DFT results

* amorphous SiO2 slab bearing 4.1 OH per square nanometer of surface, band of the Si-O stretch of OH bonded to Si (mixed with the bend of OH bonded to Si; motion of the slab's own bonds; the higher in wavenumber of 2 such; one mode per cell) at the reacting site before the step O-H* + Hf(NEtMe)4 → O-Hf(NEtMe)3* + HNEtMe, lateral cell size 1.5 nm²: rev-vdW-DF2 (remark: not checked against measurements; one small patch, and a learned potential made the glass) integrated IR absorption intensity per cell, polarised along the surface normal 0.0 km/mol